DFT results

According to r2SCAN, an O atom (bonded to 4 Ga; 2.34 Å from the defect) at an O vacancy (charge 0; the missing O was bonded to 3 Ga; nearest metals Ga at 1.3 Å, Ga at 1.7 Å, Ga at 2.4 Å, Ga at 3.3 Å and Ga at 3.7 Å) in glassy Ga₂O₃ (remark: not checked against measurements; a learned potential made the glass; with the core hole its sign may differ) has an initial-state O 1s binding-energy shift (relative to its element's mean in the defect-free film) of 0.19 eV and an initial-state O 1s binding-energy shift (relative to the same atom without the defect) of 0.38 eV. At the r²SCAN-D4//ωB97X-D3(BJ) level, the gas-phase dissociative electron attachment e⁻ + GeMe(OMe) → Ge(OMe) + CH3⁻ (remark: not checked against measurements) shows a thermochemical threshold energy at 0 K of 2.73 eV.